Calculated properties

According to r2SCAN+rVV10, rhombohedral bismuth indium telluride (BiIn4Te3) (space group R-3m) has a formation enthalpy of -0.3 eV atom⁻¹.